Calculated properties

CuAl3Se5 [P1]
functional: r²SCAN
k²_max (thickness-shear mode): 0.5 %
maximum effective transverse piezoelectric coefficient e$_{31}$,f: 0.13 C/m2
highest figure of merit for piezoelectric energy harvesting: 0.23 GPa

Na$_{8}$SnP$_{4}$ (sodium tin phosphide) [No. 227]
functional: r²SCAN
average Na vibrational frequency ω$_{av}$: 149 cm-1
average Sn vibrational frequency ω$_{av}$: 136 cm-1
average P vibrational frequency ω$_{av}$: 202 cm-1

BaUSi$_{2}$O$_{8}$ [No. 63]
functional: HSE
ε$_{∞}$: 2.94
RI: 1.71
n$_{max}$ − n$_{min}$: 0.017
optical reflectivity at photon energies below E$_{g}$: 0.069
α$_{el}$: 16.8 Å³ per formula unit

CuP$_{4}$N$_{7}$ [No. 31], conduction electrons
functional: r²SCAN + spin-orbit coupling
thermopower at room temperature for a doping level of 1e+18 cm⁻³: -675 μV K⁻¹
thermopower at room temperature for a doping level of 1e+19 cm⁻³: -477 μV K⁻¹
thermopower at room temperature for a doping level of 1e+20 cm⁻³: -284 μV K⁻¹
thermopower at room temperature for a doping level of 1e+21 cm⁻³: -116 μV K⁻¹

mercury(II) iodide nitrate [No. 62]
functional: r²SCAN+rVV10
highest lattice vibrational frequency: 1423 cm-1
ω$_{LO}$,max at Γ: 1419 cm-1

BaBiO(AsO$_{4}$) [No. 2], conduction electrons
functional: r²SCAN + spin-orbit coupling
(S²σ/τ)_max at room temperature: 9.2 ×10¹⁰ W/(m K² s)
(S²σ/τ)_max at T = 600 K: 17 ×10¹⁰ W/(m K² s)
(S²σ/τ)_max at T = 900 K: 20 ×10¹⁰ W/(m K² s)

Zr-Fe-Pd-Bi compound Zr$_{2}$FePdBi$_{2}$ [No. 122], conduction electrons
functional: r²SCAN + spin-orbit coupling
remark: The undoped crystal's own electrons and holes change the coefficient by 10 μV/K or more up to 10¹⁸ per cm³ at 600 K and up to 10¹⁹ at 900 K, and the second set's often at heavier doping and lower temperature too. Those values hang on the gap, and on giving electrons and holes the same relaxation time. HSE06 gives these bands a gap of 1.00 eV
(S²σ/τ)_max at room temperature: 7.5 ×10¹⁰ W/(m K² s)
(S²σ/τ)_max at T = 600 K: 27 ×10¹⁰ W/(m K² s)
(S²σ/τ)_max at T = 900 K: 47 ×10¹⁰ W/(m K² s)

ordered Mg$_{0.5}$Zn$_{0.5}$S [No. 122], T = 300 K
functional: r²SCAN
wavenumber below which vibrational modes carry 50% of the heat current: 44 cm-1
wavenumber below which vibrational modes carry 90% of the heat current: 121 cm-1

Ca$_{3}$F$_{7}$ (calcium fluoride) [No. 12]
functional: r²SCAN
mean Ca on-site force constant: 122 N/m
mean F on-site force constant: 82 N/m

BaCa$_{2}$MgSi$_{2}$O$_{8}$ [No. 147], conduction electrons
functional: r²SCAN + spin-orbit coupling
thermopower at 600 K for a doping level of 1e+18 cm⁻³: -475 μV K⁻¹
thermopower at 600 K for a doping level of 1e+19 cm⁻³: -280 μV K⁻¹
thermopower at 600 K for a doping level of 1e+20 cm⁻³: -105 μV K⁻¹

SrCaMgAsP [No. 36]
functional: r²SCAN+rVV10 and r²SCAN
C$_{44}$: 30.3 GPa
C$_{55}$: 41.3 GPa
C$_{66}$: 45.8 GPa

alpha-copper(II) orthovanadate [No. 2], T = 300 K
functional: r²SCAN
median speed of the phonons responsible for heat conduction along the hardest heat-flow direction: 1.1 km/s
median phonon lifetime (heat-carrying modes, minimum-κ direction): 3.5 ps

vysotskite (palladium monosulfide) [No. 84], hole-type charge carriers
functional: r²SCAN + spin-orbit coupling
remark: The undoped crystal's own electrons and holes change the coefficient by 10 μV/K or more up to 10¹⁹ per cm³ at 300 K, up to 10²⁰ at 600 K and up to 10²¹ at 900 K, and the second set's often at heavier doping and lower temperature too. Those values, of which some even have their sign reversed, hang on the gap, and on giving electrons and holes the same relaxation time. r2SCAN usually makes a gap too narrow. HSE06 gives these bands a gap of 0.87 eV
thermopower at room temperature for a doping level of 1e+18 cm⁻³: -39 μV K⁻¹
thermopower at room temperature for a doping level of 1e+19 cm⁻³: 417 μV K⁻¹
thermopower at room temperature for a doping level of 1e+20 cm⁻³: 304 μV K⁻¹
thermopower at room temperature for a doping level of 1e+21 cm⁻³: 133 μV K⁻¹

AgMoO$_{3}$F [No. 11]
functional: r²SCAN
highest lattice vibrational frequency: 1013 cm-1
ω$_{LO}$,max at Γ: 1012 cm-1
centroid of the phonon DOS: 320 cm-1
θ$_{D}$ (from mean phonon frequency): 614 K
max. phononic bandgap width: 128 cm-1
E$_{ZPE}$: 59.6 meV per atom

chalcopyrite Ga$_{0.5}$Al$_{0.5}$N, T = 300 K
functional: r²SCAN
cubic-to-harmonic force ratio in percent at classical thermal displacements: 13
4ph percentage of the scattering rate of heat-carrying modes: 2
coherence contribution to lattice thermal conductivity in percent: 0.00

BaMgPF [No. 129], T = 300 K
functional: r²SCAN
median heat-carrier MFP: 20 nm
median phonon group velocity (heat-carrying modes): 2.3 km/s
median phonon scattering time for heat-carrying modes: 11 ps